1. Cl atom loss from gaseous PCl2(SH) to form PCl(SH): ωB97M-V//ωB97X-D3(BJ) (remark: not checked against measurements) energy required to break the bond at T = 0 K 3.30 eV